formula  case  theory  R(H-F) in the transition-state geometry, new bond [Å]  d(C–F) at the TS (bond cleaved) [Å]  lower bound on the imaginary frequency of the transition state [cm⁻¹]
2×1-reconstructed diamond(001) surface, otherwise fully H-terminated  reaction H(g) + F* → HF(g) (abstraction by a radical) at a surface C atom, a neighbouring C bears H, 1.01 nm² cell  r2SCAN+rVV10  1.27  1.72  1190